TaNb2O6 (P42/mnm), (101) surface, 8.6 Å film
functional: hybrid DFT (HSE06)
remark: doubtful: it includes the strain energy of another functional's geometry
surface energy: 1.50 J/m2

(110) RhPt<sub>2</sub>Ni<sub>2</sub>Al<sub>5</sub> surface (No. 123), 8.3 Å film
functional: DFT (r2SCAN)
work function: 4.85 eV

ordered Hf<sub>0.5</sub>Zr<sub>0.5</sub>O<sub>2</sub> (No. 115), Ta<sub>Hf</sub>, under +1.2% of biaxial strain in the (001) plane, 12.5% Ta
functional: DFT (PBEsol)
lattice constant a: 3.612 Å
lattice constant c: 5.087 Å
mean distance from the doped site to its 4 nearest neighbours: 1.981 Å
change in volume per atom: -0.843 %

V<sub>3</sub>C<sub>2</sub>Si (No. 194), neutral Va<sub>C</sub>, 48-atom cell, from the pure elements
functional: PET-MAD-S 1.6 (machine-learned potential)
defect formation energy: 1.11 eV

Co<sub>2</sub>PtNi<sub>4</sub> (No. 44)
functional: WC
computed band gap: 0.00 eV

Cu<sub>3</sub>PS<sub>2</sub>Se<sub>2</sub> (No. 31)
functional: ωB97X
computed widest gap near the Fermi level: 6.162 eV
computed gap between filled and empty levels: 6.162 eV

CaSi<sub>3</sub> (No. 139), Sc<sub>Ca</sub> (17-fold site), 1 in 16
functional: DFT (PBEsol)
substitution energy: -0.11 eV

HgAl2Te2Se2 (P1)
functional: vdW-DF3-opt1
remark: doubtful
hole mass (harmonic mean over directions): 0.842 m_e

InGaSeTe (No. 160), neutral Va<sub>In</sub> (next to 1 Ga and 3 Te), 32-atom cell, from the pure elements
functional: r2SCAN+D3(BJ)
defect formation energy: 2.66 eV

tetragonal zircon bismuth orthovanadate, W<sub>V</sub>, 25% W
functional: DFT (PBEsol)
remark: doubtful
net spin moment of the cell: 0.327 μB
largest spin moment on one atom: 0.072 μB

TaNb<sub>2</sub>WS<sub>8</sub> (No. 25), O<sub>S</sub> (next to 1 Nb and 2 Ta), 1 in 16
functional: PBEsol+DMFT
largest lasting moment of a d shell in the paramagnet: 0.200 μB
largest instantaneous moment of a d shell: 1.684 μB

TlAlMo2O8 (P-3m1)
functional: revTPSS
computed smallest direct gap: 4.099 eV

Ag<sub>2</sub>ZnSiO<sub>4</sub> (No. 7), Au<sub>Zn</sub>, 1 in 4
functional: hybrid DFT (HSE06)
computed widest gap near the Fermi level: 1.169 eV
computed gap between filled and empty levels: 1.169 eV
net spin moment of the cell: 1 μB
largest spin moment on one atom: 0.333 μB

Cu<sub>5</sub>In (No. 189), Pb<sub>In</sub>, 1 in 6
functional: DFT (PBEsol)
density of states within about 0.4 eV of the Fermi level: 0.301 states/eV per atom

ordered GaP<sub>0.75</sub>Sb<sub>0.25</sub> (No. 8)
functional: AM05
computed band gap: 0.38 eV

Pb<sub>6</sub>SSe<sub>4</sub>Te (No. 1), neutral S<sub>Pb</sub> (next to 6 Se), 36-atom cell, from the pure elements
functional: DFT (PBEsol)
remark: doubtful: it relaxed to a cell whose proportions differ from the given one's by over 8%
defect formation energy: 2.75 eV